Compound & Functional & Remark & Thermochemical threshold energy at 0 K [eV] \\
\hline
gas-phase dissociative ionization e⁻ + PH2(iPr) → PH(iPr)⁺ (rearranged) + H + 2 e⁻ & CCSD(T)//ωB97X-D3(BJ) & not checked against measurements & 11.26 \\
gas-phase dipolar dissociation e⁻ + TaCl → Ta⁺ + Cl⁻ + e⁻ & CCSD(T)//ωB97X-D3(BJ) & not checked against measurements; includes a large, rough spin-orbit shift; a ground state's spin is unsure; an atom's spin-orbit lowering may be too small & 8.40 \\
gas-phase dissociative ionization e⁻ + InH3(OMe2) → InH2(OMe2)⁺ + H + 2 e⁻ & B2GP-PLYP-D3(BJ)//ωB97X-D3(BJ) & not checked against measurements & 8.54 \\
the gas-phase dissociative electron attachment e⁻ + Al(OEt) → Al⁻ + OEt & PBE0-D3(BJ)//ωB97X-D3(BJ) & not checked against measurements; a structure keeps a stray imaginary mode & 4.26 \\
electron-induced dipolar dissociation of gaseous Rh(SiH3)(CO) into Rh(CO)⁺ and SiH3⁻ & PBE0-D3(BJ)//ωB97X-D3(BJ) & not checked against measurements & 9.29 \\
gas-phase dissociative ionization e⁻ + MoCpMe2 → MoMe2 + Cp⁺ + 2 e⁻ & r2SCAN-D4//ωB97X-D3(BJ) & not checked against measurements; a ground state's spin is unsure & 11.21 \\
dissociative electron capture by gaseous InClI2 to give InI2⁻ and atomic chlorine & CCSD(T)//ωB97X-D3(BJ) & not checked against measurements & 0.29 \\
gas-phase ion-pair formation e⁻ + RuCpCl → RuCl⁺ + Cp⁻ + e⁻ & CCSD(T)//ωB97X-D3(BJ) & not checked against measurements; some of this molecule's thresholds have a large triples correction & 11.15 \\
gas-phase dissociative electron attachment e⁻ + SnMeEt → SnEt⁻ + CH3 & PBE0-D3(BJ)//ωB97X-D3(BJ) & not checked against measurements & 1.32 \\
electron-induced dipolar dissociation of gaseous SnH2(NH2)2 into SnH2(NH2)⁺ and NH2⁻ & ωB97M-V//ωB97X-D3(BJ) & not checked against measurements & 9.36 \\
gas-phase dissociative electron attachment e⁻ + Hf(EtCp)(NMe2)2 → Hf(EtCp)(NMe2) + NMe2⁻ & ωB97M-V//ωB97X-D3(BJ) & not checked against measurements; spin-contaminated & 3.44 \\
gas-phase dissociative ionization e⁻ + AlMe2(OH) → AlMe2 + OH⁺ + 2 e⁻ & PBE0-D3(BJ)//ωB97X-D3(BJ) & not checked against measurements & 18.32 \\
reaction TaHF2(g) + e⁻ → TaHF⁺(g) + F(g) + 2e⁻ & CCSD(T)//ωB97X-D3(BJ) & not checked against measurements; a ground state's spin is unsure & 14.50 \\
gas-phase reaction e + WCl4(NH2) → WCl3(NH2) + Cl⁺ + 2e & ωB97M-V//ωB97X-D3(BJ) & not checked against measurements & 16.23 \\
the gas-phase dissociative electron attachment e⁻ + Co(MeCp)(CO)2 → Co(MeCp)(CO)⁻ + CO & ωB97M-V//ωB97X-D3(BJ) & not checked against measurements; the double hybrid and the other functionals disagree; spin-contaminated & 0.36 \\
the gas-phase dissociative ionization e⁻ + Mg(CF3)Cl → MgCl⁺ + CF3 + 2 e⁻ & B2GP-PLYP-D3(BJ)//ωB97X-D3(BJ) & not checked against measurements & 10.45 \\
the gas-phase dissociative ionization e⁻ + GaMeCl2 → GaCl2⁺ + CH3 + 2 e⁻ & r2SCAN-D4//ωB97X-D3(BJ) & not checked against measurements & 11.24 \\
the gas-phase dissociative electron attachment e⁻ + SbBr2(NH2) → SbBr(NH2) + Br⁻ & CCSD(T)//ωB97X-D3(BJ) & not checked against measurements & -0.40 \\
the gas-phase dissociative electron attachment e⁻ + SiMe3Cl → SiMe2Cl + CH3⁻ & ωB97M-V//ωB97X-D3(BJ) & not checked against measurements & 3.98 \\
the gas-phase dissociative ionization e⁻ + Ru(EtCp)Me → RuMe⁺ + EtCp + 2 e⁻ & B2GP-PLYP-D3(BJ)//ωB97X-D3(BJ) & not checked against measurements; a ground state's spin is unsure & 11.69 \\
gas-phase ion-pair formation e⁻ + AlCl(NEtMe) → AlCl⁻ + NEtMe⁺ (rearranged) + e⁻ & r2SCAN-D4//ωB97X-D3(BJ) & not checked against measurements & 7.04 \\
IrF3⁺ + NH2 + 2e⁻ channel in electron ionization of gas-phase IrF3(NH2) & PBE0-D3(BJ)//ωB97X-D3(BJ) & not checked against measurements; includes a large, rough spin-orbit shift; a ground state's spin is unsure & 13.93 \\
the gas-phase dissociative electron attachment e⁻ + Ti(NH2)2(NMe2)2 → Ti(NH2)2(NMe2)⁻ + NMe2 & ωB97M-V//ωB97X-D3(BJ) & not checked against measurements; a ground state's spin is unsure; spin-contaminated & 3.17 \\
gas-phase dissociative electron attachment e⁻ + SnMe3(NHMe) → SnMe2(NHMe) + CH3⁻ & B2GP-PLYP-D3(BJ)//ωB97X-D3(BJ) & not checked against measurements & 2.82 \\
dissociative electron capture by gaseous MoF5 to give MoF4⁻ and atomic fluorine & ωB97M-V//ωB97X-D3(BJ) & not checked against measurements & 1.50 \\
gas-phase dissociative electron attachment e⁻ + AsHMe → AsMe + H⁻ & ωB97M-V//ωB97X-D3(BJ) & not checked against measurements & 2.13 \\
gas-phase dissociative electron attachment e⁻ + MoMe6 → MoMe5 + CH3⁻ & ωB97M-V//ωB97X-D3(BJ) & not checked against measurements & 0.86 \\
gas-phase reaction e + SeBr2 → SeBr + Br⁺ + 2e & CCSD(T)//ωB97X-D3(BJ) & not checked against measurements & 13.62 \\
gas-phase ion-pair formation e⁻ + TiCpF2 → TiF2⁺ + Cp⁻ + e⁻ & B2GP-PLYP-D3(BJ)//ωB97X-D3(BJ) & not checked against measurements & 10.26 \\
gas-phase dissociative ionization e⁻ + GaMe2(NMe3) → GaMe2 + NMe3⁺ + 2 e⁻ & PBE0-D3(BJ)//ωB97X-D3(BJ) & not checked against measurements & 8.28 \\
gas-phase dissociative electron attachment e⁻ + AlMe(SiMe3) → AlMe + SiMe3⁻ & B2GP-PLYP-D3(BJ)//ωB97X-D3(BJ) & not checked against measurements & 0.66 \\
electron-attachment-induced OH loss from gas-phase W(OH)2 giving W(OH)⁻ & PBE0-D3(BJ)//ωB97X-D3(BJ) & not checked against measurements; a ground state's spin is unsure & 4.37 \\